Computed values

compound & symmetry & case & functional & remark & result \\
\hline
NbIr & P4/mmm & Al substituting for Nb, 6.25% Al & LDA & - & N(E) within ~0.4 eV of EF 0.806 states/eV per atom \\
hexagonal YNi₃Cu₂ & P6/mmm & Au replacing Cu (AuCu), substituted fraction x = 1/12 & GGA-PBEsol & - & N(E) within ~0.4 eV of EF 0.800 states/eV per atom \\
Ta3NbW8 & P3m1 & neutral W vacancy (site 1 of 8), 36-atom cell & mBEEF & - & N(E) within ~0.4 eV of EF 0.570 states/eV per atom \\
Ni2AuGa & P4/mmm & Pb substituting for Ga, 1 in 8 & GGA-PBEsol & doubtful: the average over energy may be far from the value at the Fermi level itself, and can even change the other way & N(E) within ~0.4 eV of EF 0.462 states/eV per atom \\
orthorhombic Ba₅Ag₂Sn & Fmmm & Zn replacing Ag (ZnAg), substituted fraction x = 1/8 & GGA-PBEsol & - & N(E) within ~0.4 eV of EF 0.986 states/eV per atom \\
Rh3PtGa2 & P2/m & neutral Ga-on-Pt antisite, 24-atom cell & HSE & - & N(E) within ~0.4 eV of EF 0.439 states/eV per atom \\
cubic Pb₂CrReO₆ & Fm-3m & - & GGA-PBEsol & doubtful & N(E) within ~0.4 eV of EF 0.263 states/eV per atom; near-EF spin polarization -63.58 %; max. atomic spin moment ms 2.290 μB \\
monoclinic Ta₁₆Ru₂C₉ & C2/m & small pair separation & GGA-PBEsol & - & N(E) within ~0.4 eV of EF 0.422 states/eV per atom; defect–defect interaction energy (negative if attractive) 0.252 eV \\